Simulation summary

tetragonal K3MnO4 (I-42m)
functional: r2SCAN+U
first-step weight loss due to O2 release: 4.5 %

monoclinic BiO5P (C2/c)
functional: r²SCAN
first-step weight loss due to O2 release: 5.0 %

triclinic O4Rb5Tl (P-1)
functional: r²SCAN
first-step weight loss due to O2 release: 2.3 %